Computed values

InGaZnO4 (amorphous), Zn atom (bonded to 4 O at 1.91 to 2.14 Å), defect-free quenched configuration #1 / LAK on r2SCAN geometries (remark: such values missed their lab check; a learned potential made the glass) / quadrupole coupling C_Q of ⁶⁷Zn 25.5 MHz